pseudomorphic Si on Si0.75Ge0.25(001), Si atom (bonded to 4 Si at 2.35 to 2.37 Å; 2.9 Å from the defect's centre; 7.6 Å into the Si0.75Ge0.25 from the interface) at interstitial H (charge -1; 7.7 Å into the Si0.75Ge0.25 from the interface) in a stack
functional: r²SCAN ΔSCF on HSE06 geometries
remark: atoms' shifts narrowly missed their lab check; one small model of the interface; the frozen core made Si's shifts 12% too large in test molecules
ΔE$_B$(Si 2p) with respect to the mean E$_B$ inside the Si$_{0.75}$Ge$_{0.25}$ without the defect: -0.29 eV

gas-phase dissociative electron attachment e⁻ + In(NH2)(NHtBu)2 → In(NH2)(NHtBu)⁻ + NHtBu
functional: r²SCAN-D4//ωB97X-D3(BJ)
remark: not checked against measurements
thermodynamic energy threshold E$_{thr}$ at 0 K: 0.69 eV